Simulation summary

[LDA on r²SCAN+rVV10 geometries] MFM capacitor at 0 V (ferroelectric: tetragonal P4mm BaTiO3 (001), both electrodes: Ir (001)), 17 cation planes thick, ending in BaO, fcc Ir strained to fit the film, abrupt single-domain model (remark: the same calculation in r2SCAN+rVV10 missed its lab check; carriers spilled into the film in r2SCAN+rVV10, so barriers and fields reflect a pinned band edge, not the interface; includes any change in the interface's bonding): Φ_n(P away from electrode) − Φ_n(P toward electrode) = -0.79 eV
[PBEsol on r²SCAN+rVV10 geometries] shorted AlN thin-film capacitor (wurtzite structure, (0001) orientation) with ZrB2(0001) electrodes terminated by zirconium, 8 cation layers thick, AlB2-type ZrB2 strained to match the film, abrupt interfaces, single domain (remark: the same calculation in r2SCAN+rVV10 missed its lab check; includes any change in the interface's bonding): Φ_n(P away from electrode) − Φ_n(P toward electrode) = -2.05 eV
[spin-polarized r²SCAN+rVV10 on geometries relaxed without spin] VN/o-HfO2/VN stack in short circuit ((001)-oriented Pca2_1 film, V-terminated (111) electrodes), 8-cation-layer film, NaCl-type VN coherently strained to it, single domain, atomically abrupt interfaces, cubic fluorite as the polarization reference (remark: the same calculation in r2SCAN+rVV10 missed its lab check; includes any change in the interface's bonding): Φ_n(P away from electrode) − Φ_n(P toward electrode) = -0.34 eV
[LDA on r²SCAN+rVV10 geometries] a shorted capacitor of tetragonal (P4mm) PbTiO3 (001) between V(001) electrodes, 17 cation planes thick, ending in PbO, bcc V strained to fit the film, abrupt single-domain model (remark: the same calculation in r2SCAN+rVV10 missed its lab check; the electrode is strained by up to 7.9%; carriers spilled into the film in r2SCAN+rVV10, so barriers and fields reflect a pinned band edge, not the interface; includes any change in the interface's bonding): Φ_n(P away from electrode) − Φ_n(P toward electrode) = -0.02 eV
[PBEsol on r²SCAN+rVV10 geometries] a shorted capacitor of wurtzite Al0.67Sc0.33N (0001) between Pt(111) electrodes, 8 cation planes thick, ordered alloy with zigzag chains of the rarer cation, fcc Pt strained to fit the film, abrupt single-domain model, with 1/3 H added for each outermost cation at its top interface, at the bottom electrode (remark: the same calculation in r2SCAN+rVV10 missed its lab check; includes any change in the interface's bonding): Φ_n(P away from electrode) − Φ_n(P toward electrode) = -0.29 eV
[spin-polarized r²SCAN+rVV10 on geometries relaxed without spin] VN/AlN/VN stack in short circuit ((0001)-oriented wurtzite film, N-terminated (111) electrodes), single-domain film of 8 cation layers, sharp interfaces, rocksalt VN electrodes strained to the film lattice (remark: the same calculation in r2SCAN+rVV10 missed its lab check; the electrode is strained by up to 5.6%; an electrode reconstructed; includes any change in the interface's bonding): Φ_n(P away from electrode) − Φ_n(P toward electrode) = -0.52 eV
[RPBE on r²SCAN+rVV10 geometries] W/o-Hf0.5Zr0.5O2/W stack in short circuit ((001)-oriented Pca2_1 film, (110)-oriented metal), 8 cation planes thick, ordered alloy, bcc W strained to fit the film, abrupt single-domain model, polarization counted from cubic fluorite, with W in place of all the outermost cations and 1 O added for each outermost cation at its top interface, at the top electrode (remark: the same calculation in r2SCAN+rVV10 missed its lab check; includes any change in the interface's bonding): Φ_n(P away from electrode) − Φ_n(P toward electrode) = 0.83 eV
[r²SCAN+rVV10] Mo/o-Hf0.5Zr0.5O2/Mo stack in short circuit ((001)-oriented Pca2_1 film, (110)-oriented metal), 6 cation layers, ordered cation arrangement, mismatch taken up by straining the bcc Mo, abrupt interfaces, no domain walls, P = 0 taken at cubic fluorite (remark: this method missed its lab check; the film is so thin that its interfaces distort its middle; includes any change in the interface's bonding): Φ_n(P away from electrode) − Φ_n(P toward electrode) = 0.15 eV, n-type SBH difference between polarization states (away from minus toward the electrode, scaled to large film thickness) = 0.16 eV, effective screening length = 0.013 Å
[RPBE on r²SCAN+rVV10 geometries] MFM capacitor at 0 V (ferroelectric: Pca21 ZrO2 (111), both electrodes: Rh (111)), thickness 6 cation planes, fcc-Rh strained in plane to the ferroelectric, atomically sharp interfaces, monodomain, polarization with respect to the cubic fluorite phase (remark: the same calculation in r2SCAN+rVV10 missed its lab check; includes any change in the interface's bonding): Φ_n(P away from electrode) − Φ_n(P toward electrode) = -0.11 eV
[r²SCAN+rVV10] shorted ferroelectric capacitor of (001)-oriented HfO2 (space group Pca2_1) with NiO2-terminated LaNiO3(001) electrodes, 8 cation planes thick, cubic perovskite LaNiO3 strained to fit the film, abrupt single-domain model, polarization counted from cubic fluorite (remark: this method missed its lab check; the electrode is strained by up to 6.6%; an electrode reconstructed; a band edge is near the Fermi level in r2SCAN+rVV10, so carriers may spill into the film; includes any change in the interface's bonding): Φ_n(P away from electrode) − Φ_n(P toward electrode) = 0.37 eV, n-type SBH difference between polarization states (away from minus toward the electrode, scaled to large film thickness) = 0.39 eV, effective screening length = 0.032 Å
[RPBE on r²SCAN+rVV10 geometries] HfN/AlN/HfN stack in short circuit ((0001)-oriented wurtzite film, Hf-terminated (111) electrodes), single-domain film of 8 cation layers, sharp interfaces, rocksalt HfN electrodes strained to the film lattice (remark: the same calculation in r2SCAN+rVV10 missed its lab check; includes any change in the interface's bonding): Φ_n(P away from electrode) − Φ_n(P toward electrode) = -1.56 eV
[TASK on r²SCAN+rVV10 geometries] a shorted capacitor of polar (Pca21) Hf0.5Zr0.5O2 (111) between Rh(111) electrodes, 6 cation planes thick, ordered alloy, fcc Rh strained to fit the film, abrupt single-domain model, polarization counted from cubic fluorite (remark: the same calculation in r2SCAN+rVV10 missed its lab check; includes any change in the interface's bonding): Φ_n(P away from electrode) − Φ_n(P toward electrode) = -0.10 eV
[TASK on r²SCAN+rVV10 geometries] shorted capacitor of polar (Pca21) Hf0.5Zr0.5O2 (001) on Ti-ended TiN(111) and under W(110), 8 cation planes thick, ordered alloy, rock-salt TiN and bcc W strained to fit the film, abrupt single-domain model, polarization counted from cubic fluorite, at the bottom electrode (remark: the same calculation in r2SCAN+rVV10 missed its lab check; includes any change in the interface's bonding): Φ_n(P away from electrode) − Φ_n(P toward electrode) = 0.75 eV
[PBEsol on r²SCAN+rVV10 geometries] tetragonal KNbO3(001) film (space group P4mm) between two short-circuited SrO-terminated SrMoO3(001) electrodes, abrupt interfaces, cubic-phase perovskite SrMoO3 strained to match a single-domain, NbO2-terminated film of 17 cation planes (remark: the same calculation in r2SCAN+rVV10 missed its lab check; sensitive to the k-mesh; carriers spilled into the film in r2SCAN+rVV10, so barriers and fields reflect a pinned band edge, not the interface; rough, as the potential in the film isn't linear; includes any change in the interface's bonding): Φ_n(P away from electrode) − Φ_n(P toward electrode) = 0.01 eV
[r²SCAN+rVV10] a shorted capacitor of polar (Pca21) Hf0.5Zr0.5O2 (001) between Nb-ended NbN(111) electrodes, 8 cation planes thick, ordered alloy, rock-salt NbN strained to fit the film, abrupt single-domain model, polarization counted from cubic fluorite (remark: this method missed its lab check; an electrode reconstructed; includes any change in the interface's bonding): Φ_n(P away from electrode) − Φ_n(P toward electrode) = 0.65 eV, n-type SBH difference between polarization states (away from minus toward the electrode, scaled to large film thickness) = 0.77 eV, effective screening length = 0.062 Å
[PBEsol on r²SCAN+rVV10 geometries] parallel-plate capacitor of wurtzite-type Al0.67Sc0.33N(0001) with both V(001) plates grounded, 8 cation planes thick, ordered alloy with zigzag chains of the rarer cation, bcc V strained to fit the film, single domain (remark: the same calculation in r2SCAN+rVV10 missed its lab check; the electrode is strained by up to 5.4%; an interface reacted; a band edge is near the Fermi level in r2SCAN+rVV10, so carriers may spill into the film; includes any change in the interface's bonding): Φ_n(P away from electrode) − Φ_n(P toward electrode) = 0.73 eV